Simulation summary

orthorhombic Sn$_{3}$Ge$_{2}$C$_{3}$ (space group #35) was studied in DFT (PBE) (remark: doubtful: it includes the strain energy of another functional's geometry), where its excess enthalpy over a mechanical mixture of P-43m Sn$_{3}$C$_{5}$ and P-43m Sn$_{3}$Ge$_{5}$ equals -37.93 meV per atom.
Within PET-MAD-S 1.6 (machine-learned potential), Sn3Ge4C (space group P-43m) is found to have an excess enthalpy over a mechanical mixture of P-43m Sn$_{3}$C$_{5}$ and P-43m Sn$_{3}$Ge$_{5}$ of 144.8 meV per atom.